Calculated properties

crystal & space group & functional & result \\
\hline
tetragonal iron sulfide FeS$_{16}$ & P$\bar{4}$, #81 & PBE & largest atomic magnetic moment 1.53 Bohr magnetons; μ$_{0M}$ 0.00 T; ferromagnetic stabilization energy relative to the lowest competing magnetic order -2 meV per magnetic atom \\
monoclinic chromium vanadium oxide Cr$_{2}$V$_{3}$O$_{6}$ & C2/m, #12 & r²SCAN+U & largest atomic magnetic moment 2.39 Bohr magnetons; μ$_{0M}$ 0.00 T; ferromagnetic stabilization energy relative to the lowest competing magnetic order -226 meV per magnetic atom \\
CaFe2SiO6 & C2 & r2SCAN & largest atomic magnetic moment 3.87 Bohr magnetons; μ$_{0M}$ 0.00 T; ferromagnetic stabilization energy relative to the lowest competing magnetic order -240 meV per magnetic atom \\
orthorhombic intermetallic MnFeCo & Pnma, #62 & r2SCAN & largest atomic magnetic moment 3.42 Bohr magnetons; μ$_{0M}$ 2.53 T; unsigned degree of spin polarisation at E$_{F}$ 52 %; ferromagnetic stabilization energy relative to the lowest competing magnetic order 25 meV per magnetic atom \\